The reaction O-H* + O-Mg(OH)* → (O)2Mg* + H2O (condensation; following O-H* + MgCp2 → O-Mg(C5H5)* + CpH and then O-Mg(C5H5)* + H2O → O-Mg(OH)* + CpH; the grafted Mg is bonded to one O and two OH of the surface) on amorphous SiO2 with 4.1 OH per nm² (1.45 nm² cell) was studied in r2SCAN+rVV10 (remark: one patch of a glass that a learned potential made; the starting surface has a lower form; charges from the smooth valence density), where its Bader charge on the reacting H atom in the transition state equals 0.67 e and its Bader charge on the reacting Mg atom in the transition state equals 1.70 e.